formula & system & method & remark & result \\
\hline
GeH$_{2}$(SiH$_{3}$)-SiH$_{3}$ + CH3C(O)OOH reaction in water (Ge-Si bond oxidation, cluster model of SiGe) & microsolvated by 3 additional waters, 1 mol/L etchant, concerted oxidation & r2SCAN-D4/SMD//B3LYP-D4 & this method missed its lab check & Gibbs energy of the reactant complex relative to the separated reactants (25 °C) 24.2 kJ/mol; Gibbs energy of the transition state relative to the separated reactants (Ge-O forms, Si-O forms, Ge-Si breaks, O-O breaks and 2 H transfers, 25 °C) 70.9 kJ/mol; Gibbs energy of the product complex relative to the separated reactants (25 °C) -386.1 kJ/mol \\
aqueous-phase reaction of Si(CH$_{3}$)$_{3}$-OSi(CH$_{3}$)$_{3}$ with water that breaks the Si–O bond & direct reaction in pure water with 3 more waters included explicitly, no intermediate adduct & LC-ωPBE-D3(BJ)/SMD//B3LYP-D4 & this method missed its lab check & Gibbs energy of the reactant complex relative to the separated reactants (25 °C) 20.5 kJ/mol; Gibbs energy of the transition state relative to the separated reactants (Si-O forms, Si-O breaks and 4 H transfers, 25 °C) 164.0 kJ/mol; Gibbs energy of the product complex relative to the separated reactants (25 °C) 29.8 kJ/mol \\
HF$_{2}$⁻ attack on a GeH(GeH$_{3}$)(SiH$_{3}$)-SiH$_{3}$ cluster representing SiGe with Ge–Si bond rupture in aqueous medium & 3 more waters included explicitly, 1 mol dm⁻³ etchant, proceeds directly with no adduct & ωB97M-V/SMD//B3LYP-D4 & this method missed its lab check & Gibbs energy of the reactant complex relative to the separated reactants (25 °C) 28.3 kJ/mol; Gibbs energy of the transition state relative to the separated reactants (Si-F forms, Ge-F forms, Ge-Si breaks and H transfer, 25 °C) 167.4 kJ/mol; Gibbs energy of the product complex relative to the separated reactants (25 °C) 25.5 kJ/mol \\
H$_{2}$PO$_{4}$⁻ attack on a Si(OH)$_{3}$-OSiH$_{3}$ cluster representing SiO$_{2}$ with Si–O bond rupture in aqueous medium & with 3 extra explicit water molecules and 1 M etchant, via an associative route & r2SCAN-D4/SMD//B3LYP-D4 & this method missed its lab check & Gibbs energy of the reactant complex relative to the separated reactants (25 °C) -2.5 kJ/mol; Gibbs energy of the first transition state relative to the separated reactants (Si-O forms, 25 °C) 29.7 kJ/mol; Gibbs energy of the first intermediate relative to the separated reactants (adduct, 25 °C) 28.8 kJ/mol; Gibbs energy of the second transition state relative to the separated reactants (H transfer, 25 °C) 51.9 kJ/mol; Gibbs energy of the second intermediate relative to the separated reactants (adduct, 25 °C) 56.2 kJ/mol; Gibbs energy of the product complex relative to the separated reactants (25 °C) 7.1 kJ/mol \\
aqueous cleavage of the Si-B bond of Si(OH)3-BH3⁻ (a cluster model of boron-doped silicon) by HF & 3 more waters included explicitly, 1 mol dm⁻³ etchant, proceeds directly with no adduct & ωB97M-V/SMD//B3LYP-D4 & this method missed its lab check & Gibbs energy of the reactant complex relative to the separated reactants (25 °C) 15.5 kJ/mol; Gibbs energy of the first transition state relative to the separated reactants (H transfer, 25 °C) 78.3 kJ/mol; Gibbs energy of the intermediate relative to the separated reactants (with the bond whole, 25 °C) 15.0 kJ/mol; Gibbs energy of the second transition state relative to the separated reactants (Si-F forms and Si-B breaks, 25 °C) 37.8 kJ/mol; Gibbs energy of the product complex relative to the separated reactants (25 °C) -106.9 kJ/mol \\
the aqueous oxidation of the Ge-Si bond of GeF3-SiH3 (a cluster model of SiGe) by peracetic acid & 3 further explicit waters, etchant at 1 mol/L, multistep oxidation & LC-ωPBE-D3(BJ)/SMD//B3LYP-D4 & this method missed its lab check & Gibbs energy of the reactant complex relative to the separated reactants (25 °C) 23.2 kJ/mol; Gibbs energy of the first transition state relative to the separated reactants (Si-O forms, Ge-Si breaks and H transfer, 25 °C) 33.1 kJ/mol; Gibbs energy of the intermediate relative to the separated reactants (with the bond broken and nothing in its place, 25 °C) -30.1 kJ/mol; Gibbs energy of the second transition state relative to the separated reactants (2 Ge-O bonds form, O-O breaks and 2 H transfers, 25 °C) 57.3 kJ/mol; Gibbs energy of the product complex relative to the separated reactants (25 °C) -455.7 kJ/mol \\
the aqueous cleavage of the Si-Si bond of Si(OH)3-SiH2BH3⁻ (a cluster model of boron-doped silicon) by F⁻ & 3 further explicit waters, etchant at 1 mol/L, associative path & r2SCAN-D4/SMD//B3LYP-D4 & this method missed its lab check; continuum solvation is poor at so high a charge & Gibbs energy of the reactant complex relative to the separated reactants (25 °C) 15.0 kJ/mol; Gibbs energy of the first transition state relative to the separated reactants (Si-F forms, 25 °C) 59.2 kJ/mol; Gibbs energy of the intermediate relative to the separated reactants (adduct, 25 °C) 50.0 kJ/mol; Gibbs energy of the second transition state relative to the separated reactants (Si-Si breaks and H transfer, 25 °C) 105.6 kJ/mol; Gibbs energy of the product complex relative to the separated reactants (25 °C) -85.0 kJ/mol \\
aqueous cleavage of the P-O bond of [PH(O)2-OCH2CH3]⁻ by OH⁻ & with 3 extra explicit water molecules and 1 M etchant, via an associative route & LC-ωPBE-D3(BJ)/SMD//B3LYP-D4 & this method missed its lab check; continuum solvation is poor at so high a charge & Gibbs energy of the reactant complex relative to the separated reactants (25 °C) 32.6 kJ/mol; Gibbs energy of the intermediate relative to the separated reactants (adduct, 25 °C) 125.5 kJ/mol; Gibbs energy of the product complex relative to the separated reactants (25 °C) -17.2 kJ/mol \\
reaction of the Cl⁻ anion with WO$_{2}$(OH)–OWO$_{2}$OH (model compound for WO$_{3}$) that cleaves the W–O linkage in water & 3 additional explicit H₂O, etchant at 1 mol L⁻¹, path starting with binding of the new group at the metal center & ωB97M-V/SMD//B3LYP-D4 & this method missed its lab check; includes the metal's uptake of water; the metal may hold too few waters; forms with a further bridge, which can be much lower, were left out & Gibbs energy of the reactant complex relative to the separated reactants (25 °C) -11.3 kJ/mol; Gibbs energy of the first transition state relative to the separated reactants (W-Cl forms, 25 °C) 4.0 kJ/mol; Gibbs energy of the first intermediate relative to the separated reactants (with the bond whole and a new group other than water on the metal, 25 °C) -33.8 kJ/mol; Gibbs energy of the second transition state relative to the separated reactants (H transfer, 25 °C) 0.2 kJ/mol; Gibbs energy of the second intermediate relative to the separated reactants (with the bond whole and a new group other than water on the metal, 25 °C) -2.1 kJ/mol; Gibbs energy of the third transition state relative to the separated reactants (W-O breaks, 25 °C) 9.4 kJ/mol \\
the aqueous cleavage of the Si-O bond of Si(OH)2-O in the ring Si(OH)2O(SiH2O)4 (a cluster model of SiO2) by F⁻ & 3 further explicit waters, etchant at 1 mol/L, associative path & ωB97M-V/C-PCM//B3LYP-D4 & this method missed its lab check & Gibbs energy of the reactant complex relative to the separated reactants (25 °C) 3.1 kJ/mol; Gibbs energy of the first transition state relative to the separated reactants (Si-F forms, 25 °C) 18.6 kJ/mol; Gibbs energy of the intermediate relative to the separated reactants (adduct, 25 °C) 7.6 kJ/mol; Gibbs energy of the second transition state relative to the separated reactants (Si-O breaks, 25 °C) 47.3 kJ/mol; Gibbs energy of the product complex relative to the separated reactants (25 °C) 22.7 kJ/mol \\
OH⁻ attack on a Ge(SiH$_{3}$)$_{3}$-SiH$_{3}$ cluster representing SiGe with Ge–Si bond rupture in aqueous medium & 3 more waters included explicitly, 1 mol dm⁻³ etchant, proceeds directly with no adduct & LC-ωPBE-D3(BJ)/SMD//B3LYP-D4 & this method missed its lab check & Gibbs energy of the reactant complex relative to the separated reactants (25 °C) 33.5 kJ/mol; Gibbs energy of the intermediate relative to the separated reactants (with the bond broken and a new group on the center, 25 °C) 139.4 kJ/mol; Gibbs energy of the second transition state relative to the separated reactants (H transfer, 25 °C) 145.6 kJ/mol; Gibbs energy of the product complex relative to the separated reactants (25 °C) 48.6 kJ/mol \\
the aqueous cleavage of the Si-O bond of Si(OSiH3)2F-OSiH3 (a cluster model of SiO2) by water (helped by NH4⁺) & 3 further explicit waters, etchant at 1 mol/L, associative path & ωB97M-V/SMD//B3LYP-D4 & this method missed its lab check & Gibbs energy of the reactant complex relative to the separated reactants (25 °C) 35.8 kJ/mol; Gibbs energy of the first transition state relative to the separated reactants (Si-O forms, 25 °C) 54.0 kJ/mol; Gibbs energy of the first intermediate relative to the separated reactants (adduct, 25 °C) 45.1 kJ/mol; Gibbs energy of the second intermediate relative to the separated reactants (adduct, 25 °C) 66.3 kJ/mol; Gibbs energy of the third intermediate relative to the separated reactants (adduct, 25 °C) 64.6 kJ/mol; Gibbs energy of the product complex relative to the separated reactants (25 °C) 36.8 kJ/mol \\
H$_{2}$F$_{3}$⁻ attack on a Si(OH)$_{3}$-OSiH$_{3}$ cluster representing SiO$_{2}$ with Si–O bond rupture in aqueous medium & with 3 extra explicit water molecules and 1 M etchant, via an associative route & LC-ωPBE-D3(BJ)/SMD//B3LYP-D4 & this method missed its lab check & Gibbs energy of the reactant complex relative to the separated reactants (25 °C) 15.7 kJ/mol; Gibbs energy of the first transition state relative to the separated reactants (Si-F forms and H transfer, 25 °C) 55.8 kJ/mol; Gibbs energy of the first intermediate relative to the separated reactants (adduct, 25 °C) 29.5 kJ/mol; Gibbs energy of the second transition state relative to the separated reactants (H transfer, 25 °C) 37.7 kJ/mol; Gibbs energy of the second intermediate relative to the separated reactants (adduct, 25 °C) 35.3 kJ/mol; Gibbs energy of the third transition state relative to the separated reactants (H transfer, 25 °C) 44.3 kJ/mol \\
Ge–H oxidation in GeH(SiH$_{3}$)$_{2}$–H (SiGe cluster model) by H$_{2}$O$_{2}$(aq) & microsolvated by 3 additional waters, 1 mol/L etchant, concerted oxidation & r2SCAN-D4/SMD//B3LYP-D4 & this method missed its lab check & Gibbs energy of the reactant complex relative to the separated reactants (25 °C) 29.0 kJ/mol; Gibbs energy of the transition state relative to the separated reactants (Ge-O forms, H-O forms, Ge-H breaks, O-O breaks and 4 H transfers, 25 °C) 87.8 kJ/mol; Gibbs energy of the product complex relative to the separated reactants (25 °C) -329.4 kJ/mol \\
Ta–O bond scission in TaO(OH)$_{2}$-OTaO(OH)$_{2}$, a molecular model of Ta$_{2}$O$_{5}$, via acidic hydrolysis with H$_{3}$O⁺ in water & 6 extra explicit H2O, [etchant] = 1 M, hydrolysis pathway & ωB97M-V/C-PCM//B3LYP-D4 & this method missed its lab check; includes the metal's uptake of water; the metal may hold too few waters; forms with a further bridge, which can be much lower, were left out & Gibbs energy of the reactant complex relative to the separated reactants (25 °C) -160.5 kJ/mol; Gibbs energy of the transition state relative to the separated reactants (Ta-O breaks, 25 °C) -29.6 kJ/mol; Gibbs energy of the product complex relative to the separated reactants (25 °C) -86.7 kJ/mol \\
Si-N bond breaking in silicon nitride (modeled by the cluster Si(NH$_{2}$)$_{2}$(OH)-NHSiH$_{3}$) by an aqueous etchant of HF plus HCl & with 3 extra water molecules treated explicitly, 1 mol L⁻¹ preassembled etchant, via an associative pathway & ωB97M-V/C-PCM//B3LYP-D4 & this method missed its lab check & Gibbs energy of the reactant complex relative to the separated reactants (25 °C) -28.0 kJ/mol; Gibbs energy of the first transition state relative to the separated reactants (Si-F forms, 25 °C) -9.7 kJ/mol; Gibbs energy of the first intermediate relative to the separated reactants (adduct, 25 °C) -109.5 kJ/mol; Gibbs energy of the second intermediate relative to the separated reactants (adduct, 25 °C) -101.3 kJ/mol; Gibbs energy of the third intermediate relative to the separated reactants (adduct, 25 °C) -75.9 kJ/mol; Gibbs energy of the fourth transition state relative to the separated reactants (2 H transfers, 25 °C) -67.3 kJ/mol \\
Hf–O bond scission in Hf(OH)$_{2}$F-OHf(OH)$_{3}$, a molecular model of HfO$_{2}$, via acidic hydrolysis with H$_{3}$O⁺ in water & 3 extra explicit H2O, [etchant] = 1 M, hydrolysis pathway & PBE0-D3(BJ)/SMD//B3LYP-D4 & this method missed its lab check; includes the metal's uptake of water; the metal may hold too few waters; forms with a further bridge, which can be much lower, were left out & Gibbs energy of the reactant complex relative to the separated reactants (25 °C) -112.2 kJ/mol; Gibbs energy of the transition state relative to the separated reactants (Hf-O breaks, 25 °C) -55.1 kJ/mol; Gibbs energy of the product complex relative to the separated reactants (25 °C) -76.6 kJ/mol \\
the aqueous cleavage of the Si-N bond of Si(OH)3-NH2 (a cluster model of silicon nitride) by acid hydrolysis with H3O⁺ & 4 further explicit waters, etchant at 1 mol/L, associative path & ωB97M-V/SMD//B3LYP-D4 & this method missed its lab check & Gibbs energy of the reactant complex relative to the separated reactants (25 °C) -15.3 kJ/mol; Gibbs energy of the first transition state relative to the separated reactants (Si-O forms, 25 °C) -5.0 kJ/mol; Gibbs energy of the first intermediate relative to the separated reactants (adduct, 25 °C) -22.6 kJ/mol; Gibbs energy of the second intermediate relative to the separated reactants (adduct, 25 °C) -5.9 kJ/mol; Gibbs energy of the third transition state relative to the separated reactants (Si-N breaks, 25 °C) 5.5 kJ/mol; Gibbs energy of the product complex relative to the separated reactants (25 °C) -78.7 kJ/mol \\
F⁻-induced Si–Si bond scission in the silicon model cluster SiH(OH)$_{2}$–SiH$_{3}$ in water & with 3 extra explicit water molecules and 1 M etchant, via an associative route & PBE0-D3(BJ)/SMD//B3LYP-D4 & this method missed its lab check & Gibbs energy of the reactant complex relative to the separated reactants (25 °C) 8.2 kJ/mol; Gibbs energy of the first transition state relative to the separated reactants (Si-F forms, 25 °C) 40.0 kJ/mol; Gibbs energy of the intermediate relative to the separated reactants (adduct, 25 °C) 32.3 kJ/mol; Gibbs energy of the second transition state relative to the separated reactants (Si-Si breaks and H transfer, 25 °C) 48.3 kJ/mol; Gibbs energy of the product complex relative to the separated reactants (25 °C) -73.2 kJ/mol \\
the aqueous cleavage of the Si-O bond of Si(CH3)3-OSi(OH)3 (a cluster model of a silylated oxide or low-k film) by water (helped by H2SO4) & 3 further explicit waters, etchant at 1 mol/L, its parts already together, direct path with no adduct & ωB97M-V/SMD//B3LYP-D4 & this method missed its lab check & Gibbs energy of the reactant complex relative to the separated reactants (25 °C) 14.8 kJ/mol; Gibbs energy of the transition state relative to the separated reactants (Si-O forms, Si-O breaks and H transfer, 25 °C) 82.8 kJ/mol; Gibbs energy of the product complex relative to the separated reactants (25 °C) 34.9 kJ/mol \\
oxidation of the Ge-H bond in the SiGe cluster model Ge(SiH$_{3}$)$_{2}$(OH)-H by aqueous peracetic acid & microsolvated by 3 additional waters, 1 mol/L etchant, concerted oxidation & PBE0-D3(BJ)/SMD//B3LYP-D4 & this method missed its lab check & Gibbs energy of the reactant complex relative to the separated reactants (25 °C) 19.5 kJ/mol; Gibbs energy of the transition state relative to the separated reactants (Ge-O forms, H-O forms, Ge-H breaks, O-O breaks and 2 H transfers, 25 °C) 94.9 kJ/mol; Gibbs energy of the product complex relative to the separated reactants (25 °C) -364.5 kJ/mol \\
aqueous cleavage of the Si-Si bond of SiH2(OH)-SiH2CH3 (a cluster model of carbon-doped silicon) by water & direct reaction in pure water with 3 more waters included explicitly, no intermediate adduct & DLPNO-CCSD(T)/CBS//B3LYP-D4 plus ωB97M-V/SMD solvation & this method missed its lab check & Gibbs energy of the reactant complex relative to the separated reactants (25 °C) 17.6 kJ/mol; Gibbs energy of the transition state relative to the separated reactants (Si-O forms, Si-Si breaks and 4 H transfers, 25 °C) 141.1 kJ/mol; Gibbs energy of the product complex relative to the separated reactants (25 °C) -85.6 kJ/mol \\
aqueous cleavage of the Si-H bond of Si(OSiH3)3-H (a cluster model of silicon's native oxide) by water (helped by NH3) & with 3 extra explicit water molecules and 1 M etchant, via an associative route & PBE0-D3(BJ)/SMD//B3LYP-D4 & this method missed its lab check & Gibbs energy of the reactant complex relative to the separated reactants (25 °C) 35.2 kJ/mol; Gibbs energy of the first transition state relative to the separated reactants (Si-O forms and H transfer, 25 °C) 56.5 kJ/mol; Gibbs energy of the intermediate relative to the separated reactants (adduct, 25 °C) 38.8 kJ/mol; Gibbs energy of the second transition state relative to the separated reactants (Si-H breaks and H transfer, 25 °C) 73.6 kJ/mol; Gibbs energy of the product complex relative to the separated reactants (25 °C) -57.1 kJ/mol \\
aqueous cleavage of the Si-O bond of Si(OPO(OH)2)(OSiH3)2-OSiH3 (a cluster model of SiO2) by acid hydrolysis with H3O⁺ & with 3 extra explicit water molecules and 1 M etchant, via an associative route & PBE0-D3(BJ)/SMD//B3LYP-D4 & this method missed its lab check; probably too high, as the hydronium must stay beside the bond & Gibbs energy of the reactant complex relative to the separated reactants (25 °C) -4.6 kJ/mol; Gibbs energy of the first transition state relative to the separated reactants (Si-O forms, 25 °C) 58.5 kJ/mol; Gibbs energy of the first intermediate relative to the separated reactants (adduct, 25 °C) 50.9 kJ/mol; Gibbs energy of the second transition state relative to the separated reactants (H transfer, 25 °C) 62.3 kJ/mol; Gibbs energy of the second intermediate relative to the separated reactants (adduct, 25 °C) 62.6 kJ/mol; Gibbs energy of the third transition state relative to the separated reactants (Si-O breaks and H transfer, 25 °C) 63.5 kJ/mol \\